Computed values

Task: estimate the r²SCAN result for CaYSbO (space group #129).
Answer: nearest neighbours (Ca–O) 2.35 Å, nearest neighbours (Y–O) 2.35 Å and nearest neighbours (Sb–O) 3.17 Å

Task: estimate the r²SCAN result for GdInF6 (space group Fm-3m).
Answer: nearest neighbours (In–F) 2.07 Å and nearest neighbours (Gd–F) 2.22 Å